First-principles data

We ran r²SCAN on UZrC2 [Fd-3m] and found that its E$_f$ is -0.64 eV/atom.
We ran r²SCAN+U ΔSCF, scaled to measurement on ordered LiSrGa$_{0.75}$Al$_{0.25}$N$_2$ [P1] and found that its estimated lowest 4f→5d absorption energy of Ce³⁺ is 2.07 eV.